Computed values

| Formula | Space group | Case | measured | Functional | Remark | Result |
|---|---|---|---|---|---|---|
| Ce1 O2 | - | (111)-oriented film, about 9 Å thick | - | HISS | - | calculated lowest direct band-gap energy E$_{dir}$ 4.328 eV |
| MgCd2STe2 | Cm | (010) surface, 8.8 Å film | - | r²SCAN | - | calculated lowest direct band-gap energy E$_{dir}$ 2.380 eV |
| F3 Ge1 K1 | - | (100)-oriented film, about 14 Å thick (on the ordered crystal's own axes), with Rb for the outermost K | - | HISS | - | calculated lowest direct band-gap energy E$_{dir}$ 4.934 eV |
| tetragonal Ba2 Br1 In1 O3 (100) surface | P4/nmm | 8.5 Å film | - | r²SCAN | - | calculated lowest direct band-gap energy E$_{dir}$ 2.183 eV |
| Al2SiTe | I-42d | (110) surface, 6.3 Å film | - | HISS | - | calculated lowest direct band-gap energy E$_{dir}$ 0.645 eV |
| Fr2RbLuF6 | Fm-3m | - | - | r²SCAN | - | calculated lowest direct band-gap energy E$_{dir}$ 5.659 eV |
| orthorhombic As1 Ga5 P2 Sb2 (100) surface | Imm2 | 8.1 Å film | - | HISS | - | calculated lowest direct band-gap energy E$_{dir}$ 1.439 eV |
| SrAuBi | F-43m | (110) surface, 7.5 Å film | - | HSE | - | calculated lowest direct band-gap energy E$_{dir}$ 0.768 eV |
| wurtzite-derived Mg$_{2}$SbN$_{3}$ (100) surface | Cmc2$_{1}$ | 5.1 Å film | - | HSE | - | calculated lowest direct band-gap energy E$_{dir}$ 2.429 eV |
| Mg3SeTe2 | Cc | (010) surface, 20.0 Å film | - | BLYP | - | calculated lowest direct band-gap energy E$_{dir}$ 2.458 eV |
| MgGa2GeN4 | I-42m | (100) surface, 9.2 Å film | - | HSE12 | - | calculated lowest direct band-gap energy E$_{dir}$ 1.261 eV |
| tetragonal Rb1 Sb1 Sr1 (100) surface | P4/nmm | 8.4 Å film | - | DFT-LDA | - | calculated lowest direct band-gap energy E$_{dir}$ 0.543 eV |
| monoclinic As1 Fr1 H1 | C2/m | - | - | r2SCAN+SOC | - | calculated lowest direct band-gap energy E$_{dir}$ 0.956 eV |
| monoclinic Cd1 Hg1 Se3 Zn1 (010) surface | Cm | 8.4 Å film | - | HISS | - | calculated lowest direct band-gap energy E$_{dir}$ 2.341 eV |
| orthorhombic Ag2 Ge1 S1 Se2 (010) surface | Cmc2$_{1}$ | 10.7 Å film | - | r²SCAN | - | calculated lowest direct band-gap energy E$_{dir}$ 1.118 eV |
| trigonal Be2 Mg1 N2 (10$\bar{1}$1) surface | P$\bar{3}$m1 | 9.1 Å film | - | TASK | doubtful | calculated lowest direct band-gap energy E$_{dir}$ 3.662 eV |
| Cd3Zn2S5 | - | (100) film, about 8 Å thick ({110} on the underlying cubic axes), with Se for the outermost S | - | HSE | - | calculated lowest direct band-gap energy E$_{dir}$ 2.660 eV |
| tetragonal In1 N3 Sc1 Y1 (001) surface | P4/nmm | 13.9 Å film | - | HSE | - | calculated lowest direct band-gap energy E$_{dir}$ 1.479 eV |
| YScTe3 | P21/m | (010) surface, 4.2 Å film | - | HSE | - | calculated lowest direct band-gap energy E$_{dir}$ 2.146 eV |
| CsCdAs | P4/nmm | (100) surface, 11.5 Å film | - | r2SCAN+rVV10 | - | calculated lowest direct band-gap energy E$_{dir}$ 0.693 eV |
| SnO | Pca21 | - | SnO (P4/nmm): smallest direct gap 2.5 eV | HSE | - | calculated lowest direct band-gap energy E$_{dir}$ 2.793 eV; hole effective mass m$_{h}$* harmonically averaged over directions 0.747 m_e |
| orthorhombic As1 Ga5 N2 P2 | Imm2 | - | - | GAM | - | calculated lowest direct band-gap energy E$_{dir}$ 0.728 eV |
| orthorhombic Hg1 Se1 (100) surface | Pmn2$_{1}$ | 7.9 Å film | bulk Hg1 Se1 (F-43m): band gap 0.0 eV (zero-gap material) | sX-LDA | doubtful: a label or description may not fit the structure that was computed | calculated lowest direct band-gap energy E$_{dir}$ 0.990 eV |
| tetragonal La1 O1 P1 Zn1 (101) surface | P4/nmm | 7.3 Å film | bulk La1 O1 P1 Zn1 (P4/nmm): band gap 1.5 eV (approximate) | HSE | - | calculated lowest direct band-gap energy E$_{dir}$ 1.988 eV |